SrLa2Ta2N6 [#139]
functional: hybrid DFT (HSE06)
calculated minimum direct band gap: 0.87 eV
calculated band gap in the presence of spin-orbit coupling: 0.84 eV
calculated direct band gap with SOC: 0.86 eV

C12H12Cu2N8 [P21/c]
functional: r2SCAN+rVV10 shifted to the HSE06 gap
threshold energy for direct absorption of 1 per micrometer: 2.98 eV
calculated offset of the absorption onset above the band gap: 0.02 eV
threshold energy for direct absorption of 10 per micrometer: 3.04 eV
direct-transition absorption coefficient α(589 nm): 0.00 per μm
theoretical maximum power conversion efficiency of a 0.5 μm thick solar cell from direct absorption: 4.6 %

Ag3OsBr2F6 [C2/m]
functional: DFT (r2SCAN)
max. atomic-sphere spin moment m_s: 1.38 μ_B

Tl3Ce2USe6 [#12]
functional: r2SCAN+rVV10
b-axis electron effective mass: 8.9 m_0
electron effective mass along [100]: 9.0 m_0

Ag5Al2 [#71]
functional: DFT (r2SCAN)
optical reflectivity R at 450 nm: 76 %
optical reflectivity R at 550 nm: 77 %
optical reflectivity R at 633 nm: 76 %
optical reflectivity R at 650 nm: 76 %

CsFe2Se3 [Cmcm]
functional: r2SCAN+rVV10
elastic constant C44: 10.2 GPa
elastic constant C55: 22.7 GPa
elastic constant C66: 11.5 GPa

Ti2AuGa3 [Imm2]
functional: DFT (r2SCAN)
unscreened Drude ħω_p: 1.96 eV
minimum Drude plasma frequency over polarization directions: 1.62 eV
ħω of the lowest plasmon: 15.19 eV
solar energy absorption of an opaque layer: 46 %
T_vis of a 10 nm film: 24 %
spectral width of the indefinite-permittivity range: 0.00 eV

BaGaSb3 [#9]
functional: r2SCAN+rVV10
bulk modulus B_0: 32 GPa

Ba2MgPd4In3 [#115]
functional: DFT (r2SCAN)
interband ε_2 at 0.5 eV: 55
interband ε_2 at 0.75 eV: 37
interband ε_2 at 1 eV: 33
interband ε_2 at 1.25 eV: 27
interband ε_2 at 1.5 eV: 20
interband ε_2 at 2 eV: 11

CaAgBiS3 [#11]
functional: DFT (r2SCAN)
energy above hull (E_hull): 97 meV atom⁻¹
cohesion energy: 3.62 eV/atom
calculated density: 5.34 g/cm^3
formation energy with SOC: -0.878 eV/atom

K4EuSi3O9 [#40]
functional: DFT (r2SCAN)
number of 3p electrons per potassium atom in filled states: 5.9
occupied K 3p band center relative to the valence band maximum: -16.52 eV
number of 5d electrons per europium atom in filled states: 0.8
occupied Eu 5d band center relative to the valence band maximum: -6.80 eV
number of 4f electrons per europium atom in filled states: 7.0
occupied Eu 4f band center relative to the valence band maximum: -0.07 eV

La6Au2Al [Immm]
functional: DFT (r2SCAN)
density of electronic states at ε_F: 1.15 per eV per atom

LaScPd2Ge2 [P-3m1]
functional: DFT (r2SCAN)
average interband ε₂ between 800 and 2500 nm: 19

NaBa3FeO6 [#167]
functional: hybrid DFT (HSE06)
calculated band-gap energy: 2.6 eV

HfZrCuIn [#99]
functional: DFT (r2SCAN)
interband ε_2 at 3 eV: 13
interband ε_2 at 5 eV: 8.9

Li2Mg6Pd [P-3m1]
functional: DFT (r2SCAN)
400–700 nm absorption cross section per volume of a sphere in water in the small-particle limit: 14 μm²/μm³
700–1350 nm absorption cross section per volume of a sphere in water in the small-particle limit: 4.5 μm²/μm³

La2Pd4AgAs3 [#115]
functional: DFT (r2SCAN)
400–700 nm absorption cross section per volume of a sphere in water in the small-particle limit: 17 μm²/μm³
700–1350 nm absorption cross section per volume of a sphere in water in the small-particle limit: 7.4 μm²/μm³

LaCu4Si2 [#65]
functional: DFT (r2SCAN)
400–700 nm absorption cross section per volume of a sphere in water in the small-particle limit: 19 μm²/μm³
700–1350 nm absorption cross section per volume of a sphere in water in the small-particle limit: 6.9 μm²/μm³

Cs2Ag2UTe4 [C2/m]
functional: r2SCAN+rVV10
b-axis electron effective mass: 2.4 m_0
m_e* at 10° from [10−1]: 2.9 m_0
m_e* at 21° from [101]: 12 m_0

La6Ge2BiTe3 [#12]
functional: r2SCAN+rVV10
DOS at the Fermi level (SOC included): 0.24 per eV per atom

Rh3PdZn4 [I4/mmm]
functional: DFT (r2SCAN)
density of electronic states at ε_F: 0.36 per eV per atom

Hf6CO [#12]
functional: DFT (r2SCAN)
bulk modulus B_0: 152 GPa

Cs2MgZn2Se4 [#12]
functional: r2SCAN+rVV10
nearest-neighbour Zn–Se distance: 2.40 Å
nearest-neighbour Mg–Se distance: 2.73 Å
nearest-neighbour Cs–Se distance: 3.61 Å

Pd8Pt2Zn [#12]
functional: DFT (r2SCAN)
mean Bader atomic volume of palladium: 14.8 Å3
mean Bader atomic volume of platinum: 16.6 Å3
mean Bader atomic volume of zinc: 11.0 Å3